Calculated properties

- wurtzite InN [P63mc], (0001) in-plane biaxial strain of +4.5%: GFN1-xTB (tight binding) strain energy 27.36 meV atom⁻¹, half-trace of the in-plane stress tensor (compression negative) 5.334 GPa
- ordered Ge0.75Si0.25 [P-4m2], +4.5% axial strain along [001] at fixed cross-section: GFN1-xTB (tight binding) strain energy 15.23 meV atom⁻¹, uniaxial stress (tension positive) 4.441 GPa
- ordered Mg0.75Zn0.25O [P4/mmm], (001) in-plane biaxial strain of -2.4%: rigid-ion Morse (force field) strain energy 12.45 meV atom⁻¹, half-trace of the in-plane stress tensor (compression negative) -9.415 GPa
- α-Al, (111) in-plane biaxial strain of +1.6%, no out-of-plane cell relaxation: SevenNet-l3i5 (machine-learned potential) strain energy 3.841 meV atom⁻¹, half-trace of the in-plane stress tensor (compression negative) 2.172 GPa
- ordered Mg0.5Zn0.5Se [P3m1], (0001) in-plane biaxial strain of -1.5%, no out-of-plane cell relaxation: SevenNet-l3i5 (machine-learned potential) strain energy 3.992 meV atom⁻¹, half-trace of the in-plane stress tensor (compression negative) -1.725 GPa
- zinc-blende GaAs [F-43m], +0.75% shear, axes [110] and [001]: PBE+D3 strain energy 0.232 meV atom⁻¹, shear stress 0.420 GPa
- PtS [P42/mmc], (001) in-plane biaxial strain of -1.5%: PBEsol strain energy 4.192 meV atom⁻¹, half-trace of the in-plane stress tensor (compression negative) -2.399 GPa
- BaAu2 [P6/mmm], (10-10) in-plane biaxial strain of -0.5%: MACE-MPA-0 (machine-learned potential) strain energy 0.225 meV atom⁻¹, half-trace of the in-plane stress tensor (compression negative) -0.245 GPa
- hexagonal close-packed Li, -1.5% [0001] uniaxial strain: revPBE+D3(BJ) (remark: doubtful: the k-mesh, or the interpolation on it, may be too coarse) strain energy 1.121 meV atom⁻¹, uniaxial stress (tension positive) -0.570 GPa
- ordered Sn0.5Ge0.25Si0.25 [P-4m2], +3% [001] uniaxial strain: MS2 strain energy 5.619 meV atom⁻¹, uniaxial stress (tension positive) 2.251 GPa
- ordered Mg0.5Zn0.5O [R-3m], -1.6% [1-100] uniaxial strain: PET-OMAD-S (machine-learned potential) strain energy 1.943 meV atom⁻¹, uniaxial stress (tension positive) -4.147 GPa
- antifluorite K2S, +3% [111] uniaxial strain: PBEsol strain energy 2.018 meV atom⁻¹, uniaxial stress (tension positive) 0.672 GPa
- LaAl2Ge2 [P-3m1], +2% [0001] uniaxial strain: MACE-MPA-0 (machine-learned potential) strain energy 1.430 meV atom⁻¹, uniaxial stress (tension positive) 0.952 GPa
- Li2ZrN2 [P-3m1], (0001) in-plane biaxial strain of +0.8%: MACE-MPA-0 (machine-learned potential) strain energy 1.523 meV atom⁻¹, half-trace of the in-plane stress tensor (compression negative) 2.907 GPa
- Ga2AlN3 [P3m1], (0001) in-plane biaxial strain of +2%: PET-OMAD-S (machine-learned potential) strain energy 11.42 meV atom⁻¹, half-trace of the in-plane stress tensor (compression negative) 7.984 GPa
- 3R-CuAlO2, (0001) in-plane biaxial strain of -0.5%: PET-OMAD-S (machine-learned potential) strain energy 0.553 meV atom⁻¹, half-trace of the in-plane stress tensor (compression negative) -1.784 GPa